{"compound": "AlPO₄", "space_group": "P2₁, #4", "method": "r2SCAN meta-GGA", "hole effective mass along the b axis [m0]": 1.6, "mh* (∥ c) [m0]": 3.6}
{"compound": "PdSrBaF₆", "space_group": "Aea2, #41", "method": "r2SCAN meta-GGA", "hole mass along the a-axis [m0]": 17, "hole effective mass along the b axis [m0]": 17}
{"compound": "ZnBa₂As₂", "space_group": "Ibam, #72", "method": "r2SCAN+rVV10", "mh* (∥ c) [m0]": 0.22, "hole mass along the a-axis [m0]": 1.7, "hole effective mass along the b axis [m0]": 3.1}
{"compound": "C₆H₁₈F₄GeP₂", "space_group": "P2₁/c, #14", "method": "r2SCAN+rVV10", "m* of holes at 4° from the c-axis [m0]": 3.8, "hole effective mass along the b axis [m0]": 5.2, "hole mass 4° off the bc-plane normal [m0]": 12}
{"compound": "ordered Ga₀.₂₅Al₀.₇₅N", "space_group": "Cm, #8", "method": "r2SCAN meta-GGA", "hole mass 2° off the bc-plane normal [m0]": 0.59, "hole effective mass along the b axis [m0]": 2.8, "m* of holes at 2° from the c-axis [m0]": 3.1}
{"compound": "Sr₂SiSe₄", "space_group": "P2₁/m, #11", "method": "r2SCAN+rVV10", "hole effective mass along the b axis [m0]": 0.32, "effective mass of holes in a direction inclined at 18° to [101] [m0]": 2.0, "effective mass of holes in a direction inclined at 5° to [101̄] [m0]": 4.4}
{"compound": "RhLi₃O₄", "space_group": "C2/m, #12", "method": "r2SCAN meta-GGA", "hole effective mass along the b axis [m0]": 0.97, "hole mass along the a-axis [m0]": 5.5, "hole effective mass perpendicular to the ab plane [m0]": 43}
{"compound": "VNiK₂S₄", "space_group": "Fddd, #70", "method": "r2SCAN meta-GGA", "hole mass along the a-axis [m0]": 1.7, "hole effective mass along the b axis [m0]": 7.4, "mh* (∥ c) [m0]": 20}
{"compound": "Ag₂RbF₃", "space_group": "Pmmn, #59", "method": "r2SCAN meta-GGA", "mh* (∥ c) [m0]": 0.83, "hole effective mass along the b axis [m0]": 10, "hole mass along the a-axis [m0]": 15}
{"compound": "Bi₂PbF₈", "space_group": "C2/m, #12", "method": "r2SCAN meta-GGA", "effective mass of holes in a direction inclined at 15° to [101̄] [m0]": 1.7, "hole effective mass along the b axis [m0]": 2.4, "effective mass of holes in a direction inclined at 13° to [101] [m0]": 2.6}
{"compound": "Cs2VCl4F2", "space_group": "C2/m", "method": "r2SCAN+U+rVV10", "hole effective mass along the b axis [m0]": 11, "hole effective mass at 4 degrees from the crystallographic a direction [m0]": 18}
{"compound": "C₆H₈N₂S₄", "space_group": "P2₁/c, #14", "method": "r2SCAN+rVV10", "hole mass along the a-axis [m0]": 2.1, "hole effective mass along the b axis [m0]": 7.2, "hole effective mass perpendicular to the ab plane [m0]": 17}
{"compound": "cotunnite-type SnCl₂", "method": "r2SCAN+rVV10", "mh* (∥ c) [m0]": 1.3, "hole mass along the a-axis [m0]": 1.5, "hole effective mass along the b axis [m0]": 2.6}
{"compound": "CuSc2SbO6", "space_group": "R3", "method": "r2SCAN meta-GGA", "mh* (ab plane) [m0]": 6.2}
{"compound": "PuCs₂Br₄F₂", "space_group": "C2/m, #12", "method": "r2SCAN+rVV10", "hole effective mass along the b axis [m0]": 1.6, "hole effective mass at 29° from the normal to the ab plane [m0]": 1.7, "effective mass of holes in a direction inclined at 5° to [101̄] [m0]": 3.3}
{"compound": "MoTiBa₃O₈", "space_group": "R3m, #160", "method": "r2SCAN meta-GGA", "mh* (ab plane) [m0]": 14, "mh* (∥ c) [m0]": 7.1}
{"compound": "InLaBaSe₄", "space_group": "P2₁/m, #11", "method": "r2SCAN+rVV10", "hole effective mass along the b axis [m0]": 0.24, "mh* (⊥ bc plane) [m0]": 3.0, "mh* (∥ c) [m0]": 3.4}
{"compound": "Tc₂AuTlO₈", "space_group": "C2/m, #12", "method": "r2SCAN+rVV10", "hole effective mass along the b axis [m0]": 0.86, "m* of holes at 2° from the c-axis [m0]": 9.3, "hole mass 2° off the bc-plane normal [m0]": 42}
{"compound": "Ba2MnNbO6", "space_group": "I4/mmm", "method": "r2SCAN+U", "mh* (ab plane) [m0]": 2.2, "mh* (∥ c) [m0]": 0.33}
{"compound": "Ag2Ga2SeS3", "space_group": "C2", "method": "r2SCAN meta-GGA", "hole mass 29° off the bc-plane normal [m0]": 0.48, "hole effective mass along the b axis [m0]": 1.2, "m* of holes at 29° from the c-axis [m0]": 1.6}
{"compound": "SrAg2GeF8", "space_group": "P2/m", "method": "r2SCAN meta-GGA", "hole effective mass along the b axis [m0]": 6.3, "m* of holes at 3° from the c-axis [m0]": 16}
{"compound": "ordered Cs₀.₇₅Rb₀.₂₅Br", "space_group": "Cmmm, #65", "method": "r2SCAN+rVV10", "hole mass along the a-axis [m0]": 2.6, "hole effective mass along the b axis [m0]": 2.7, "mh* (∥ c) [m0]": 2.8}
{"compound": "(NH₄)₂CuF₄·2H₂O", "space_group": "C2/c, #15", "method": "r2SCAN+rVV10", "m*h (∥ [101]) [m0]": 7.6}
{"compound": "C₁₄H₁₇N₅O", "space_group": "P1̄, #2", "method": "r2SCAN+rVV10", "hole effective mass at 13° from the normal to the ac plane [m0]": 5.8, "hole effective mass at 13 degrees from the crystallographic a direction [m0]": 6.4}